Simulation summary

When a (001) film of Mg4PdBi (about 10 Å thick (on the ordered crystal's own axes)) is calculated with HISS+SOC, the theoretical band gap is 0.00 eV.

We ran DFT-PBEsol on the (110) face of BaCaZn [P4/mmm] (5.5 Å film) and found that its electron work function is 2.62 eV.

When an indium-for-germanium substitution in TiMoSiGe [Pmm2] (1 in 8) is calculated with HISS, the DOS within ~0.4 eV of E_F is 0.412 states/eV per atom.

When the (110) face of Cu2HgGeS2Te2 [Fmm2] (11.6 Å film) is calculated with SG4, the conduction band minimum below the vacuum level is 4.40 eV.

We ran DFT-PBEsol on a neutral copper-on-tin antisite defect in MgCu9Sn2 [C2/m] (36-atom cell) and found that its DOS within ~0.4 eV of E_F is 0.371 states/eV per atom.

When the (100) surface of K3OBr [P4/mbm] (7.3 Å film) is calculated with HISS (remark: doubtful: it includes the strain energy of another functional's geometry), the surface energy γ is 0.25 J/m².

When a neutral selenium-on-silver antisite defect (site 1 of 2) in Ag2CuAlSe4 [I-4] (32-atom cell, from the pure elements) is calculated with DFT-HSE06 (remark: doubtful: it includes the strain energy of another functional's geometry), the ΔE_f is 0.66 eV.

When an indium-for-magnesium substitution (site 3 of 4) in Mg7NiO8 [P4/mmm] (1 in 28) is calculated with DFT-HSE06, the theoretical largest eigenvalue gap in the neighborhood of the Fermi level is 2.434 eV, the theoretical HOMO-LUMO gap is 0.000 eV, the total magnetic moment per cell is 7 Bohr magnetons and the largest local magnetic moment (spin contribution) is 1.529 Bohr magnetons.

We ran DFT-r2SCAN on Pt substituting for Au in Heusler ZrAu2In [Fm-3m] (1 in 16) and found that its unit cell dimension a is 6.759 Å, its ⟨d_NN⟩ (dopant site, 8-fold coordination) is 2.872 Å and its change in average atomic volume is -0.450 %.

When an iron-for-molybdenum substitution in TiWMo2Si8 [P4/mmm] (1 in 8) is calculated with DFT-HSE06, the ΔE_sub is 2.73 eV.

We ran DFT-r2SCAN on Fe5Ge3 [Im-3m] (remark: doubtful) and found that its volume is 12.4 Å³ per atom.

We ran DFT-HSE06 on SrPbSe2 [R-3m] and found that its formation enthalpy is -1.42 eV per atom.

We ran DFT-HSE06 on a sodium-for-lithium substitution in LiO [C2/m] (1 in 24) and found that its unit cell dimension a is 5.673 Å, its b-axis lattice constant is 3.513 Å, its c is 3.907 Å, its ⟨d_NN⟩ (dopant site, 5-fold coordination) is 2.200 Å and its change in average atomic volume is 2.050 %.

We ran HISS on the (110) face of TiGeO4 [C2/m] (10.5 Å film) (remark: doubtful: it includes the strain energy of another functional's geometry) and found that its surface energy γ is 0.76 J/m².

When Sr2UCu2S5 [C2/m] is calculated with CAM-B3LYP (remark: doubtful), the theoretical largest eigenvalue gap in the neighborhood of the Fermi level is 4.268 eV.

We ran PET-OMat-S+D3(BJ) (machine-learned potential) on a neutral missing arsenic atom (4-fold site) in Al3B3P4As2 [P3m1] (48-atom cell, from the pure elements) and found that its ΔE_f is 1.09 eV.

Experiment gives bulk IrBi2 (phase not stated) a band gap of 0 eV (a metal, no gap). When the (001) face of IrBi2 [C2/m] (11.7 Å film) is calculated with vdW-DF-C09, the theoretical band gap is 0.00 eV.

We ran DFT-r2SCAN on the (010) face of CrAu8Ag2 [P-1] (9.8 Å film) (remark: not the ground state) and found that its surface energy γ is 1.11 J/m².

We ran DFT-PBEsol on a lithium-for-magnesium substitution in Mg2Rh5CoB2 [P4/mbm] (1 in 8) and found that its DOS within ~0.4 eV of E_F is 0.572 states/eV per atom, its electron spin polarization in an energy window around E_F is -32.47 %, its total magnetic moment per cell is 11 Bohr magnetons and its largest local magnetic moment (spin contribution) is 2.032 Bohr magnetons.

When Y2NiZn7 [P-4m2] is calculated with TM, the DOS within ~0.4 eV of E_F is 0.593 states/eV per atom.

We ran vdW-DF-cx on CsSn2Br5 [I4/mcm] and found that its formation enthalpy is -1.43 eV per atom.

We ran DFT-PBEsol on SrPdPO5 [C2/c] and found that its DOS within ~0.4 eV of E_F is 0.468 states/eV per atom.

When Zr2TaVNb12 [Imm2] is calculated with MACE-MPA-0 (machine-learned potential), the polycrystalline transverse sound velocity is 1.272 km s⁻¹ and the θ_D from the mean sound velocity is 163.2 K.

We ran MACE-MPA-0 (machine-learned potential) on Ca3Y3P3Te2S [Cm] and found that its polycrystalline transverse sound velocity is 3.063 km s⁻¹ and its θ_D from the mean sound velocity is 340.1 K.